Calculated properties

Q: What does r²SCAN+rVV10 give for NaHgAs (Pbcm)?
A: The net spin moment is 0.0 μ_B/atom.

Task: estimate the r²SCAN+rVV10 result for RbNaSc$_{2}$O$_{4}$ (P2/m) (remark: without LO-TO splitting).
Answer: highest Γ-point phonon frequency 576 cm^-1

Q: What does r²SCAN, of the electrons alone give for Zn$_{3}$Si$_{2}$S$_{3}$ (R3m)?
A: The refractive index (RI) is 2.811 and the birefringence is 0.093.

Task: estimate the DFT (r2SCAN) result for ThPaN$_{2}$ (R$\bar{3}$m).
Answer: net spin moment 0.0 μ_B/atom

Q: What does perturbation theory for the dielectric response (r²SCAN) give for KGeBr$_{3}$ (R3c)?
A: The optical dielectric constant entering the Fröhlich polaron model is 4.21.

Task: estimate the DFT (r2SCAN) result for K$_{3}$Nb$_{3}$O$_{6}$(BO$_{3}$)$_{2}$ (P31m).
Answer: ε$_{∞}$ 4.08, lowest optical phonon frequency ω$_{opt}$(Γ) 82 cm^-1 and highest zone-centre vibrational frequency including the LO shift 1412 cm^-1

Q: What does hybrid DFT (HSE06) give for CsSb4F13 (C2)?
A: The calculated direct gap E$_{g}$^dir is 6.32 eV.

Q: What does r²SCAN+rVV10 give for GeO2 (P-31m)?
A: The net spin moment is 0.0 μ_B/atom.

Task: estimate the DFT (r2SCAN) result for K5Li4Au (P-3m1).
Answer: net spin moment 0.0 μ_B/atom

Q: What does DFT (r2SCAN) give for Ba$_{2}$AuTl (P4/mmm)?
A: The crystal density is 8.00 g/cm3, the E$_{compound}$ − E$_{competing}$ phases is 35 meV/atom, the cohesion energy is 3.02 eV atom⁻¹ and the DOS(E$_{F}$) is 0.70 per eV per atom.

Q: What does DFT (LDA) give for RbMoO$_{3}$F (Cm)?
A: The net spin moment is 0.0 μ_B/atom.

Q: What does hybrid DFT (HSE06) give for CsMoAsO$_{6}$ (Ima2)?
A: The calculated direct gap E$_{g}$^dir is 3.50 eV.

Q: What does r²SCAN+rVV10 give for PbHgBr$_{4}$ (C2/m)?
A: The lowest optical phonon frequency is 26 cm^-1, the highest zone-centre vibrational frequency including the LO shift is 149 cm^-1 and the total hyperbolic bandwidth is 83 cm^-1.

Q: What does DFT (r2SCAN) give for ThIr2BeSi (I4mm)?
A: The atomic volume is 17 Å³/atom.

Task: estimate the DFT (r2SCAN) result for NaSrBiF$_{6}$ (P3).
Answer: crystal density 5.83 g/cm3, E$_{compound}$ − E$_{competing}$ phases -10 meV/atom and cohesion energy 4.42 eV atom⁻¹

Q: What does hybrid DFT (HSE06) give for NaHf$_{2}$N$_{3}$ (I4/mmm)?
A: The net spin moment is 0.0 μ_B/atom.